First-principles data

When Li3AgTe (space group P63/m) is calculated with SOGGA, the average DOS within approximately ±0.2 eV of the Fermi level is 0.292 states/eV per atom. We ran DFT (r2SCAN) on In3GaN3Sb (space group R3m) and found that its average DOS within approximately ±0.2 eV of the Fermi level is 0.142 states/eV per atom.